Calculated properties

Calculations on ordered Cd0.25Hg0.25Zn0.5Te0.25Se0.75 in Cm, No. 8 with Stillinger-Weber (force field) yield a bulk elastic modulus of 60 GPa.
Calculations on ScAsO3 in R3m with LDA yield a bulk elastic modulus of 98 GPa.
Calculations on Al3IrMg2 in R-3m, No. 166 with PBEsol yield a bulk elastic modulus of 106 GPa.
Calculations on CoMn3 in Pm-3m, No. 221 with PBEsol (remark: doubtful) yield a bulk elastic modulus of 311 GPa.
With PBEsol, we obtain for nickel digermanide in Pnnm, No. 58 a bulk elastic modulus of 123 GPa.
With PBEsol, we obtain for BaCaOsO6 in P3 a bulk elastic modulus of 79 GPa.
With HSE06, we obtain for SnRu3CaGe in P-6m2, No. 187 (remark: doubtful) a bulk elastic modulus of 135 GPa.
Calculations on Ba3SrAg4P2As2 in Cm with PBEsol yield a bulk elastic modulus of 56 GPa.
With r²SCAN+rVV10, we obtain for PtMnS4 in P-1, No. 2 a bulk elastic modulus of 41 GPa.
With PBEsol, we obtain for PbGaFe in F-43m, No. 216 (remark: not the ground state) a bulk elastic modulus of 72 GPa.
With PBEsol, we obtain for Cu4AgTi in F-43m, No. 216 a bulk elastic modulus of 158 GPa.
With PBEsol, we obtain for La2CdN2 in I4/mmm, No. 139 a bulk elastic modulus of 97 GPa.
With PBEsol, we obtain for AlZr2Cd in P4/mmm, No. 123 a bulk elastic modulus of 102 GPa.
With r2SCAN, we obtain for InSc2N3 in Pmmm, No. 47 a bulk elastic modulus of 203 GPa.
With PBEsol, we obtain for PbCa3F8 in Pm-3m, No. 221 a bulk elastic modulus of 84 GPa.
Calculations on MgGeN2 in I-42d with SevenNet-0 (machine-learned potential) yield a bulk elastic modulus of 148 GPa.
Calculations on SnSi6C7 in I-4m2, No. 119 with PBEsol yield a bulk elastic modulus of 207 GPa.
With LDA, we obtain for ordered Al2Sn0.5Si0.5S in I-4, No. 82 a bulk elastic modulus of 64 GPa.
With PBEsol, we obtain for Ga2InSbAs2 in Cm, No. 8 a bulk elastic modulus of 58 GPa.
Calculations on Cs2NaLiSe2 in P-4m2 with PET-MAD-S 1.6 (machine-learned potential) yield a bulk elastic modulus of 20 GPa.
Calculations on ordered Cs0.5Rb0.5CdAs in P4mm, No. 99 with PBEsol yield a bulk elastic modulus of 22 GPa.
With PET-OMat-S (machine-learned potential), we obtain for MgWRh2 in P4/mmm a bulk elastic modulus of 166 GPa.
With MACE-MPA-0 (machine-learned potential), we obtain for ZrWTa2C4 in Cmmm, No. 65 a bulk elastic modulus of 369 GPa.
With rVV10, we obtain for PbSnCl2I2 in P-1, No. 2 (remark: doubtful: it relaxed to a cell whose proportions differ from the given one's by over 8%) a bulk elastic modulus of 20 GPa.
Calculations on Sn3CaSe4 in Cmmm, No. 65 with PBEsol yield a bulk elastic modulus of 55 GPa.
Calculations on ordered NaMg0.5Zn0.5As in P-4m2, No. 115 with HSE06 yield a bulk elastic modulus of 45 GPa.
With PET-MAD-S 1.6 (machine-learned potential), we obtain for ordered In0.5Al2.5P2Bi in P3m1, No. 156 a bulk elastic modulus of 63 GPa.
Calculations on AgLaCs2Br6 in Fm-3m, No. 225 with MACE-MPA-0 (machine-learned potential) yield a bulk elastic modulus of 19 GPa.
With PBEsol, we obtain for RhSrSi3 in I4mm, No. 107 a bulk elastic modulus of 107 GPa.
Calculations on VYN2 in R-3m, No. 166 with HSE06 yield a bulk elastic modulus of 217 GPa.
Calculations on TiSiO4 in Cmmm with PBEsol yield a bulk elastic modulus of 256 GPa.
With PET-OMat-S (machine-learned potential), we obtain for Ir2HfLa in P4/mmm, No. 123 a bulk elastic modulus of 141 GPa.